{"compound": "near-interface O vacancy holding 2 H atoms at Al2O3 on (0001)-oriented 4H-SiC", "system": "0.8 Å into the a-Al2O3 from interface 1, (0001) Si face of 4H-SiC in contact with Al2O3", "method": "HISS", "remark": "one site in one model; shallow levels aren't counted; the passivant doesn't stay bonded at the defect", "stable charge state at the VBM of 4H-SiC [e]": 4, "equilibrium defect charge with E_F aligned to the bottom of the conduction band of 4H-SiC [e]": 0.00}
{"compound": "O vacancy near the SiO2 interface on the polar faces of 4H-SiC (model 3)", "system": "1.1 Å deep in amorphous SiO2 measured from interface 1, SiO2 on the (0001) Si face of 4H-SiC, site bonded to 2 Si atoms", "method": "DFT-r2SCAN", "remark": "one site in one model; shallow levels aren't counted", "stable charge state at the VBM of 4H-SiC [e]": 2, "equilibrium defect charge with E_F aligned to the bottom of the conduction band of 4H-SiC [e]": 0.00}